DFT results

[r2SCAN meta-GGA] Ti at the coincidence interface of Ir(111) with N-terminated WC-type TaN(0001), one solute atom per 1.02 nm², matched at 16:13 surface cells, rotated by 13.9°, TaN strained by 2.7% and 2.7% (remark: not checked against measurements; an idealized interface, with no sites tried inside the TaN; the fracture surfaces are metastable): free-surface segregation energy from a substitutional site in bulk Ir (negative if bound) (solute on the TaN fracture surface) = -1.01 eV